crystal, system, theory, remark, mixing enthalpy ΔH_mix with respect to SnGeS₂Se₂ and SnGeS₂Te₂ in the same 2D structure [meV per atom]
ordered Sn₀.₅Ge₀.₅STe₀.₅Se₀.₅, 2D sheet, DFT-PBEsol, doubtful: it includes the strain energy of another functional's geometry, 7.681
ordered Sn₀.₅Ge₀.₅STe₀.₇₅Se₀.₂₅, 2D sheet, DFT-PBE, -, 2.369